Simulation summary

* ScGaSe2Te [Imm2]: r²SCAN Sc2Se2Te–Ga2Se2Te mixing energy (Immm endmembers as reference) 72.74 meV/atom
* Sc3GaSe4Te2 [C2]: GGA-PBEsol (remark: doubtful: the cell and its end members may not have kept one structure) Sc2Se2Te–Ga2Se2Te mixing energy (Immm endmembers as reference) 50.01 meV/atom